{"formula": "Cl-passivated 2×1 Si(100) surface with each dimer atom capped by a single Cl", "case": "one impact of a neutral 25 eV Ar atom, incident along the normal, aimed at a point 0.1 Å from the highest Si atom, on a line that passes 0.75 Å from Cl 1.9 Å above the top and 0.10 Å from Si at the top, slab at 0 K, depths below the host's highest atom, negative above it", "xc": "r2SCAN molecular dynamics", "remark": "one trajectory, not a mean", "potential energy change ΔV at 1.2 fs along the trajectory [eV]": -0.01, "potential energy change ΔV at 7.1 fs along the trajectory [eV]": 0.08, "potential energy change ΔV at 13 fs along the trajectory [eV]": 1.09, "potential energy change ΔV at 19.3 fs along the trajectory [eV]": 6.33, "potential energy change ΔV at 23.8 fs along the trajectory [eV]": 10.74, "potential energy change ΔV at 29.6 fs along the trajectory [eV]": 7.75}